First-principles data

r²SCAN predicts that V2Rh5Pt (Amm2) has a shear modulus of 133 GPa, a Young's modulus of 344 GPa, a Poisson ratio of 0.29, a density of 12.4 g/cm³, a hydrostatic bulk modulus of 279 GPa and a universal anisotropy index of 0.20.